First-principles data

With HSE06 hybrid DFT, we obtain for In2AlAsSb2 in I-4m2 a computed lowest direct bandgap of 0.723 eV. With r2SCAN+SOC, we obtain for the (001) Ag2 Al1 surface in C2/c, #15 (6.9 Å film) (remark: doubtful: it includes the strain energy of another functional's geometry) a specific surface energy of 0.90 J/m². With r2SCAN meta-GGA, we obtain for a nitrogen substitutional on oxygen (NO) (site 3 of 3) in β-Li3PO4 (1 in 16) a ΔE_sub of 5.49 eV. With SCAN+rVV10, we obtain for the (10-10) Cu2 Ni1 Sr1 surface in R-3m, #166 (7.1 Å film) a workfunction of 3.63 eV. With DFT (PBEsol), we obtain for the (010) Al1 Cu1 surface in P21/m, #11 (8.0 Å film) a workfunction of 4.65 eV. With r2SCAN meta-GGA, we obtain for a neutral Mo vacancy in MoPd2 in I4/mmm (27-atom cell) a mean outward displacement of first-shell atoms from the defect site of -0.012 angstrom and a greatest distance moved by any host atom of 0.054 angstrom. Calculations on a cadmium substitutional on gold (CdAu) (4-fold site) in Au3 Ge4 La2 Pd1 in C222, #21 (1 in 9) with HSE06 hybrid DFT yield an average DOS within approximately ±0.4 eV of the Fermi level of 0.315 states/eV per atom. With HSE06 hybrid DFT, we obtain for the (100) surface of HfPt7 in I4/mmm (5.9 Å film) (remark: doubtful: it includes the strain energy of another functional's geometry) a specific surface energy of 2.21 J/m².